First-principles data

formula; case; theory; remark; result
the reaction Ti(C6H6)2* → Ti(cyclo[CCHCHCHCHCH])(C6H6)* + H* on Si-terminated C54-TiSi2(111) precovered with 3.9 N(CH3)2 per nm²; 1.82 nm² cell; harmonic transition-state theory on r2SCAN+rVV10//rev-vdW-DF2; "the same calculation in rev-vdW-DF2 missed its lab check on clean surfaces' barriers; the surface itself rearranges; the layer rearranges into a higher form than its reference, and a lower one may exist; the search may have missed a lower arrangement of the layer; may be too fast, as any rise to the separated fragments isn't counted"; "log10(kf/s⁻¹) at 200 °C -7.9; log10(kf/s⁻¹) at 300 °C -4.6; log10(kf/s⁻¹) at 400 °C -2.4; log10 γ (reaction probability per gas-phase collision with the surface, no blocking by the layer, 300 °C) -16.5"
reaction MoH2Cp2* → MoH2(cyclo[CCHCHCHCH])(Cp)* + H* on Mo(110) precovered with 4.6 NH per nm²; 1.75 nm² cell; harmonic transition-state theory on rev-vdW-DF2; "this method missed its lab check on clean surfaces' barriers; an adsorbate's ring lies on the surface, and has nearly left its metal; the barrier may be too high, as the path starts above the reactants' lowest state; may be too fast, as any rise to the separated fragments isn't counted"; "log10(kf/s⁻¹) at 200 °C 1.8; log10(kf/s⁻¹) at 300 °C 3.8; log10(kf/s⁻¹) at 400 °C 5.3"
reaction AlCpCl* → Al(Cp)* + Cl* on Al/Ir-terminated IrAl(110); -; harmonic transition-state theory on r2SCAN+rVV10//rev-vdW-DF2; "the same calculation in rev-vdW-DF2 missed its lab check on barriers; an adsorbate's ring lies on the surface, and has nearly left its metal"; "log10(kf/s⁻¹) at 200 °C -0.9; log10(kf/s⁻¹) at 300 °C 1.8; log10(kf/s⁻¹) at 400 °C 3.7"
the reaction Ru(dmpd)2* → Ru(CH3C(CH2)CHC(CH2)CH2)(dmpd)* + H* on Ru(10-15) precovered with 5.9 CO per nm²; 1.69 nm² cell, dmpd: 2,4-dimethylpentadienyl; harmonic transition-state theory on r2SCAN+rVV10//rev-vdW-DF2; "the same calculation in rev-vdW-DF2 missed its lab check on clean surfaces' barriers; may be too fast, as any rise to the separated fragments isn't counted"; "log10(kf/s⁻¹) at 200 °C 10.6; log10(kf/s⁻¹) at 300 °C 11.0; log10(kf/s⁻¹) at 400 °C 11.3"
reaction Ir(C2H4)2(acac)* → Ir(CH3C(O)CC(CH3)O)(C2H4)2* + H* on Ir(111) precovered with 5.6 NH per nm²; 1.61 nm² cell, acac: acetylacetonate; harmonic transition-state theory on r2SCAN+rVV10//rev-vdW-DF2; "the same calculation in rev-vdW-DF2 missed its lab check on clean surfaces' barriers; the layer has a lower arrangement that the search missed; the layer rearranges into a higher form than its reference, and a lower one may exist; the search may have missed a lower arrangement of the layer; may be too fast, as any rise to the separated fragments isn't counted"; "log10(kf/s⁻¹) at 200 °C 2.4; log10(kf/s⁻¹) at 300 °C 4.5; log10(kf/s⁻¹) at 400 °C 5.9; log10 γ (reaction probability per gas-phase collision with the surface, no blocking by the layer, 300 °C) 0.0"
reaction Pt(Cp)* → Pt(cyclo[CCHCHCHCH])* + H* on Pt(111); -; harmonic transition-state theory on optB88-vdW//rev-vdW-DF2; "the same calculation in rev-vdW-DF2 missed its lab check on barriers; the barrier may be too low, as DFT didn't follow the whole path"; "log10(kf/s⁻¹) at 200 °C 5.3; log10(kf/s⁻¹) at 300 °C 6.4; log10(kf/s⁻¹) at 400 °C 7.2"
reaction Ni(Me-amd)2* + O* → Ni(Me-amd)* + CH3NC(CH3)(O)NCH3* on Ni(111); Me-amd: N,N'-dimethylacetamidinate; harmonic transition-state theory on r2SCAN+rVV10//rev-vdW-DF2; "the same calculation in rev-vdW-DF2 missed its lab check on barriers; its magnetic state may differ from rev-vdW-DF2's; only an estimate, as no saddle converged"; "log10 of the forward rate constant in s⁻¹ at 200 °C, per site at unit coverages -11.2; log10 of the forward rate constant in s⁻¹ at 300 °C, per site at unit coverages -6.8; log10 of the forward rate constant in s⁻¹ at 400 °C, per site at unit coverages -3.8; log10 of the reverse rate constant in s⁻¹ at 300 °C, per site at unit coverages 3.8"
reaction Si2H6* → 2 SiH3* on Co/Si-terminated CoSi(100) precovered with 3.2 Me-amd per nm²; 1.56 nm² cell, Me-amd: N,N'-dimethylacetamidinate; harmonic transition-state theory on optB88-vdW//rev-vdW-DF2; "the same calculation in rev-vdW-DF2 missed its lab check on clean surfaces' barriers; it may split as it lands; the layer has a lower arrangement that the search missed; the saddle has no imaginary mode on a rigid slab"; "log10(kf/s⁻¹) at 200 °C 9.5; log10(kf/s⁻¹) at 300 °C 10.1; log10(kf/s⁻¹) at 400 °C 10.5"
the reaction CH3CHC* → CH2CHC* + H* on Si/Ti-terminated Ti5Si3(0001); -; harmonic transition-state theory on optB88-vdW//rev-vdW-DF2; "the same calculation in rev-vdW-DF2 missed its lab check on barriers; the program warned about an electronic state; the barrier may be too low, as DFT didn't follow the whole path"; "log10(kf/s⁻¹) at 200 °C 7.3; log10(kf/s⁻¹) at 300 °C 8.3; log10(kf/s⁻¹) at 400 °C 9.1; log10 of the reverse rate constant in s⁻¹ at 300 °C, per site at unit coverages -0.7"
AlHCl₂(ads) → AlCl₂(ads) + H(ads) on Al/Cu-terminated θ-CuAl₂(101); -; harmonic transition-state theory on RPBE//rev-vdW-DF2; -; "log10(kf/s⁻¹) at 200 °C 12.7; log10(kf/s⁻¹) at 300 °C 12.8; log10(kf/s⁻¹) at 400 °C 13.0; log10 of the reverse rate constant in s⁻¹ at 300 °C, per site at unit coverages 10.4; log10 of the reactive sticking probability at 300 °C 0.0"
surface reaction SiI₂N(CH₃)₂* → N(CH₃)₂* + SiI₂* on tetragonal MoSi₂(110) (Mo/Si termination); -; harmonic transition-state theory on optB88-vdW//rev-vdW-DF2; "the same calculation in rev-vdW-DF2 missed its lab check on barriers; an adsorbate has partly split; the barrier may be far too high, as the path may not begin at the reactant's lowest pose"; "log10(kf/s⁻¹) at 200 °C -0.2; log10(kf/s⁻¹) at 300 °C 2.0; log10(kf/s⁻¹) at 400 °C 3.5"
decomposition of chemisorbed or physisorbed Hf(NH₃)Cl to surface-bound Hf(NH₂)Cl and H on Hf/N-terminated HfN(100); -; harmonic transition-state theory on rev-vdW-DF2; "this method missed its lab check on barriers; the barrier may be too low, as DFT didn't follow the whole path"; "log10(kf/s⁻¹) at 200 °C 10.7; log10(kf/s⁻¹) at 300 °C 11.0; log10(kf/s⁻¹) at 400 °C 11.1; log10 of the reverse rate constant in s⁻¹ at 300 °C, per site at unit coverages -5.0"
H loss from Ta(CH₃)₂* to give Ta(CH₂)(CH₃)* and H* on the N-terminated (101̄1) facet of epsilon-TaN; -; harmonic transition-state theory on r2SCAN+rVV10//rev-vdW-DF2; the same calculation in rev-vdW-DF2 missed its lab check on barriers; "log10(kf/s⁻¹) at 200 °C 9.4; log10(kf/s⁻¹) at 300 °C 10.1; log10(kf/s⁻¹) at 400 °C 10.5; log10 of the reverse rate constant in s⁻¹ at 300 °C, per site at unit coverages 3.8"
surface reaction Ni(CH₃CH(CH₃)NC(CH₃)NC(CH₃)CH₃)(ads) → Ni(ads) + CH₃CH(CH₃)NC(CH₃)NC(CH₃)CH₃(ads) on Ni₂Al₃(101̄1) (Al termination); -; harmonic transition-state theory on r2SCAN+rVV10//rev-vdW-DF2; "the same calculation in rev-vdW-DF2 missed its lab check on barriers; the barrier may be far too high, as the top wasn't joined to the reactant; no saddle, as the path falls straight to the products"; "log10(kf/s⁻¹) at 200 °C 8.6; log10(kf/s⁻¹) at 300 °C 9.2; log10(kf/s⁻¹) at 400 °C 9.6; log10 of the reverse rate constant in s⁻¹ at 300 °C, per site at unit coverages 9.9"
the reaction HfCpCl* → Hf(Cp)* + Cl* on Si-terminated HfSi(210) (axes b < c < a); -; harmonic transition-state theory on RPBE//rev-vdW-DF2; -; "log10(kf/s⁻¹) at 200 °C 1.5; log10(kf/s⁻¹) at 300 °C 3.6; log10(kf/s⁻¹) at 400 °C 5.1"
reaction W(CH3)6* → W(CH3)5* + CH3* on Si-terminated tetragonal WSi2(112) precovered with 4.8 CH3 per nm²; 1.24 nm² cell; harmonic transition-state theory on optB88-vdW//rev-vdW-DF2; "the same calculation in rev-vdW-DF2 missed its lab check on clean surfaces' barriers; the layer rearranges into a higher form than its reference, and a lower one may exist; may be too fast, as any rise to the separated fragments isn't counted"; "log10(kf/s⁻¹) at 200 °C 1.2; log10(kf/s⁻¹) at 300 °C 3.1; log10(kf/s⁻¹) at 400 °C 4.5; log10 γ (reaction probability per gas-phase collision with the surface, no blocking by the layer, 300 °C) -9.5"